Simulation summary

compound	space group	case	functional	remark	result
Zn2Cd2S3Se	P4/mmm	-	MACE-MPA-0 (machine-learned potential)	-	formation energy -0.44 eV/atom
CdHg4MgS6	Cm	-0.8% uniaxial strain along [100]	HSE06	-	longest distance from S to its first shell of neighbours 2.573 Å; mean transverse strain 0.280 %
GeIr4Si	Pmn2_1	-	PET-OMat-S (machine-learned potential)	-	lowest optical phonon at the zone centre (negative if imaginary) 80.44 cm⁻¹
inverse Heusler CoFe2Ge	-	+2% uniaxial strain along [001], other dimensions held	PBEsol+DMFT	-	largest lasting moment of a d shell in the paramagnet 2.470 μB; largest instantaneous moment of a d shell 2.693 μB
Zr2TiVS8	P-3m1	-	rev-vdW-DF2	-	shear modulus (Hill average) 28.49 GPa; Young's modulus (Hill average) 68.95 GPa; elastic constant C11 137.0 GPa; elastic constant C12 29.38 GPa; elastic constant C13 11.03 GPa; elastic constant C33 42.08 GPa
CuLaSe2	P6_3/mmc	-	LDA	-	calculated smallest direct gap 2.001 eV
CoRhNi10	I4/mmm	+0.75% shear strain between [001] and [110]	r2SCAN	-	magnetic moment 0.87 μB/atom
Hf2NbO8Zr	C2/m	-	SevenNet-l3i5 (machine-learned potential)	without LO-TO splitting	highest zone-center phonon 731 cm-1
LaPt2Zn2	I4/mmm	-	LDA	-	density of states within about 0.2 eV of the Fermi level 0.447 states/eV per atom
Bi3O2Sr7	I4/mmm	-	vdW-DF-C09	-	density of states within about 0.4 eV of the Fermi level 0.408 states/eV per atom
pyrochlore-type In2O7Si2	-	-	HSE06	-	calculated smallest direct gap 4.297 eV
Ga2Sb2Se3Te3	P2/m	+5.4% shear strain between [010] and [100]	r2SCAN+D3(BJ)	-	mean distance to the nearest neighbour 2.688 Å; shortest distance from Ga to its first shell of neighbours 2.541 Å; longest distance from Ga to its first shell of neighbours 3.046 Å
Ge3Se3SnTe	Pm	+3.38% shear strain between [010] and [100]	r2SCAN+rVV10	-	mean distance to the nearest neighbour 2.619 Å; shortest distance from Sn to its first shell of neighbours 2.786 Å; longest distance from Sn to its first shell of neighbours 2.917 Å
Cu5U	F-43m	-	HSE06	-	density of states within about 0.2 eV of the Fermi level 0.951 states/eV per atom
TiSn3S5Te3	P3m1	-	HSE06+D3(BJ)	-	density of states within about 0.4 eV of the Fermi level 0.174 states/eV per atom
AgNiW2	Pmm2	at 4 GPa	PBEsol	-	volume 14.3 Å³/atom